{"formula": "(010)-oriented AgGaSeS surface", "sg": "No. 9", "case": "top layer S, then Ga", "xc": "DFT (r2SCAN)", "tensile surface stress averaged over directions [N/m]": 0.6}
{"formula": "(100)-oriented cubic CaAuBi surface", "case": "top layer a half layer of Au, then CaBi", "xc": "r²SCAN+rVV10", "tensile surface stress averaged over directions [N/m]": -0.3}